First-principles data

Task: estimate the LAK result for CuAu-I ordered InGaAs2 (space group P-4m2).
Answer: volume 26.9 Å³/atom